We ran DFT-HSE06 on Y3Ir2Pd (space group P4/mmm) (remark: doubtful) and found that its D(E) averaged from about 0.2 eV below to about 0.2 eV above E_F is 0.418 states/eV per atom. We ran r²SCAN+rVV10 on V2Mo3 (space group Fmmm) and found that its D(E) averaged from about 0.4 eV below to about 0.4 eV above E_F is 0.623 states/eV per atom. When TiTaNi (space group Fmmm) is calculated with AM05 (remark: doubtful: it includes the strain energy of another functional's geometry), the formation energy per atom is -0.26 eV per atom. When HfAu2In (space group P4/mmm) is calculated with SevenNet-l3i5 (machine-learned potential) (remark: doubtful: it relaxed to a cell whose proportions differ from the given one's by over 8%), the incompressibility is 100 GPa. We ran DFT-r2SCAN on Sn2Si (space group C2/m) and found that its ρ is 4.986 g/cm³, its avg. NN distance r_NN is 2.565 angstrom and its avg. distance from Sn to its 4 NNs is 2.754 angstrom. We ran DFT-r2SCAN on Cu4TiTe4 (space group I-42m) and found that its lowest q = 0 optical phonon frequency ν_opt (minus sign if imaginary) is 63.62 cm-1, its average high-frequency dielectric constant is 11.86 and its n_avg (long-wavelength limit, mean over directions) is 3.444. When GaAl2B2Sb5 (space group Imm2) is calculated with DFT-PBEsol, the volume is 24.1 Å^3/atom. When Zn2Ag2Al (space group I4/mmm) is calculated with DFT-HSE06, the calculated electronic band gap is 0.00 eV. We ran PET-MAD-S 1.6+D3(BJ) (machine-learned potential) on Rh3P3I5Br (space group P31m) and found that its volume is 25.2 Å^3/atom. When CaZrB4 (space group P6/mmm) is calculated with BEEF-vdW, the formation energy per atom is -0.58 eV per atom. When BaCd2PtSi (space group I4mm) is calculated with DFT-PBEsol, the electron-phonon resistivity at 300 K is 23.1 μΩ cm. We ran DFT-PBEsol on spinel MgSc2Se4 (space group Fd-3m) and found that its lowest q = 0 optical phonon frequency ν_opt (minus sign if imaginary) is 60.78 cm-1. When Ir2MnGa (space group P4/mmm) (on the lattice of Ir2ZnGa) is calculated with LDA (VWN), the magnetization M is 1.04 Bohr magnetons per atom. When HfTiSnO6 (space group P312) (at 4.5 GPa) is calculated with DFT-r2SCAN, the lattice parameter a is 5.141 angstrom, the lattice parameter c is 4.410 angstrom, the ρ is 7.257 g/cm³, the avg. NN distance r_NN is 1.982 angstrom, the distance from tin to the closest atom in its first coordination shell is 2.078 angstrom and the d_max from Sn to its first coordination shell is 2.078 angstrom. When VMoSi4 (space group C2/m) (on the lattice of TaMoSi4) is calculated with DFT-PBEsol, the D(E) averaged from about 0.2 eV below to about 0.2 eV above E_F is 0.380 states/eV per atom, the isotropically averaged Drude plasma energy is 3.406 eV and the product of resistivity and electron mean free path, averaged over directions is 17.61 10⁻¹⁶ Ω m². We ran DFT-PBEsol on ordered Sr0.75Ba0.25O (space group Pm-3m) (remark: without LO-TO splitting) and found that its top zone-centre optical mode is 292 cm-1. We ran r²SCAN+rVV10 on ZrTaZn4 (space group F-43m) and found that its D(E) averaged from about 0.2 eV below to about 0.2 eV above E_F is 0.906 states/eV per atom. We ran DFT-HSE06 on Na2CdSnS4 (space group I-4) (+3.38% shear strain between [110] and [001]) and found that its calculated minimum direct energy gap is 2.990 eV. We ran DFT-PBEsol on MoPAs (space group C2/m) and found that its formation energy per atom is -0.47 eV per atom. We ran SevenNet-l3i5 (machine-learned potential) on Nb3Ni (space group Pm-3n) and found that its polycrystalline longitudinal sound velocity is 5.539 km/s, its polycrystalline transverse sound velocity is 2.546 km/s and its elastic-constant Debye temperature T_D is 334.1 K. We ran DFT (LDA) on YPt3B (space group P4mm) and found that its volume is 15.2 Å^3/atom. We ran EAM (force field) on Ti2CuAl5 (space group P4/mmm) (remark: without LO-TO splitting) and found that its top zone-centre optical mode is 298 cm-1. When Ca2MgSi3 (space group R-3m) is calculated with PET-MAD-S 1.6 (machine-learned potential), the incompressibility is 57 GPa. When CuGePTe (space group R3m) is calculated with DFT-PBEsol, the lowest q = 0 optical phonon frequency ν_opt (minus sign if imaginary) is 50.39 cm-1.